Calculated properties

AlSi7C8 (F-43m) by r2SCAN, for the best-conducting or the mean polarisation => energy of the lowest-lying plasmon mode for the most conducting or the mean polarization 1.43 eV
Mg3Zr12N16 (Im-3m) by r2SCAN, for the best-conducting or the mean polarisation => energy of the lowest-lying plasmon mode for the most conducting or the mean polarization 1.92 eV
Er10Pb4C3 (I4/mmm) by r2SCAN, for the best-conducting or the mean polarisation (remark: above a zero of ε1 at 0.61 eV that is too damped to count) => energy of the lowest-lying plasmon mode for the most conducting or the mean polarization 14.36 eV
Sc4NbN5 (I4/m) by r2SCAN, for the best-conducting or the mean polarisation => energy of the lowest-lying plasmon mode for the most conducting or the mean polarization 1.97 eV
LaIrAs (I41md) by r2SCAN, for the best-conducting or the mean polarisation (remark: above a zero of ε1 at 0.79 eV that is too damped to count) => energy of the lowest-lying plasmon mode for the most conducting or the mean polarization 14.36 eV
rutile WO2 (P42/mnm) by r2SCAN, for the best-conducting or the mean polarisation => energy of the lowest-lying plasmon mode for the most conducting or the mean polarization 4.06 eV
Sr8MnGe (R3m), wavelength: 555, thickness: 10 by r2SCAN, for the best-conducting or the mean polarisation (remark: above a zero of ε1 at 0.11 eV that is too damped to count) => energy of the lowest-lying plasmon mode for the most conducting or the mean polarization 4.12 eV
BaN4 (I4/mmm), wavelength: 532, thickness: 10 by PBEsol, for the best-conducting or the mean polarisation => energy of the lowest-lying plasmon mode for the most conducting or the mean polarization 2.69 eV
Cd2B9N9 (P2/m), wavelength: 633, thickness: 10 by r2SCAN, for the best-conducting or the mean polarisation => energy of the lowest-lying plasmon mode for the most conducting or the mean polarization 2.69 eV
SrIn4O6 (Cmcm) by r2SCAN, for the best-conducting or the mean polarisation => energy of the lowest-lying plasmon mode for the most conducting or the mean polarization 2.09 eV
Nb2Be17 (R-3m), wavelength: 633, thickness: 10 by PBEsol, for the best-conducting or the mean polarisation (remark: above a zero of ε1 at 1.59 eV that is too damped to count) => energy of the lowest-lying plasmon mode for the most conducting or the mean polarization 19.45 eV
Li2ZnGa (F-43m) by r2SCAN, for the best-conducting or the mean polarisation => energy of the lowest-lying plasmon mode for the most conducting or the mean polarization 2.29 eV